Simulation summary

CsNaSe (P-6m2) | vdW-DF3-opt1 | lowest optical phonon at the zone centre (negative if imaginary) 58.53 cm⁻¹
Pb2Sn2Se2STe (Cm), (001) biaxial strain, ε = +1% | HSE (remark: doubtful: the cells may differ in a second way, such as a distortion that only some of them made, so their differences needn't come from the stated change) | lowest optical phonon at the zone centre (negative if imaginary) -52.83 cm⁻¹
NbOsBi (F-43m), on the lattice of NbOsSb | HSE | lowest optical phonon at the zone centre (negative if imaginary) 183.7 cm⁻¹
Ba2TiMnSe6 (P-3m1) | SevenNet-l3i5 (machine-learned potential) (remark: not the ground state) | lowest optical phonon at the zone centre (negative if imaginary) 21.24 cm⁻¹
MgY2F8 (C2/m) | r²SCAN | lowest optical phonon at the zone centre (negative if imaginary) 113.3 cm⁻¹ | mean electronic relative permittivity 2.256 | long-wavelength refractive index (mean over directions) 1.502
Fr3CsBr4F4 (Amm2) | HSE | lowest optical phonon at the zone centre (negative if imaginary) 29.02 cm⁻¹
HfZr3O8 (P2/m) | GGA-PBEsol | lowest optical phonon at the zone centre (negative if imaginary) 85.63 cm⁻¹ | mean electronic relative permittivity 5.056 | mean lattice thermal conductivity at 300 K 12.50 W/(m K) | mean lattice thermal conductivity at 300 K with a single isotope of each element 12.61 W/(m K) | long-wavelength refractive index (mean over directions) 2.248
Mg3CdZn4Se8 (P3m1) | PET-OMAD-S (machine-learned potential) | lowest optical phonon at the zone centre (negative if imaginary) 20.00 cm⁻¹ | mean lattice thermal conductivity at 300 K 5.593 W/(m K) | lattice thermal conductivity across the c axis at 300 K 6.645 W/(m K) | lattice thermal conductivity along the c axis at 300 K 3.489 W/(m K) | mean lattice thermal conductivity at 300 K with a single isotope of each element 5.793 W/(m K)
KFePb2O6 (R3) | r²SCAN (remark: not the ground state) | lowest optical phonon at the zone centre (negative if imaginary) 79.87 cm⁻¹
TaMo4N5 (Amm2) | GGA-PBEsol | lowest optical phonon at the zone centre (negative if imaginary) 118.2 cm⁻¹ | electron-phonon coupling constant λ 0.893 | electrons' mean free path at 300 K 2.867 nm
CdSiN2 (I-42d), at 20 GPa | GGA-PBEsol | lowest optical phonon at the zone centre (negative if imaginary) 128.2 cm⁻¹ | mean electronic relative permittivity 5.558 | long-wavelength refractive index (mean over directions) 2.357
LaMnSbO6 (P312) | GGA-PBEsol | lowest optical phonon at the zone centre (negative if imaginary) 121.0 cm⁻¹
L12 CrPd3 (Pm-3m), sheared by +2.25% between the [110] and [001] axes | r²SCAN (remark: not the ground state) | lowest optical phonon at the zone centre (negative if imaginary) 135.5 cm⁻¹
BaNiF6 (R-3m), +2% axial strain in the [1-100] direction | GGA-PBEsol | lowest optical phonon at the zone centre (negative if imaginary) -27.63 cm⁻¹ | mean electronic relative permittivity 3.151 | long-wavelength refractive index (mean over directions) 1.775
Zr2RuHg (P4/mmm), constrained to the Zr2RuZn lattice | GGA-PBEsol | lowest optical phonon at the zone centre (negative if imaginary) 103.3 cm⁻¹
ilmenite-type MgSiO3 | MACE-MPA-0 (machine-learned potential) | lowest optical phonon at the zone centre (negative if imaginary) 265.5 cm⁻¹